Computed values

r2SCAN on HSE06 geometries gives a F interstitial defect in ZnGaInO4 [P2/m] (Ga and Zn ordered in rows, charge 0, spin 1/2, about Cs symmetry, nucleus: O with 2 Ga at 1.81 to 2.00 Å, with the most spin) a ¹⁷O NQCC of -7.56 MHz and a Voronoi spin population of the atom of 0.528 electrons.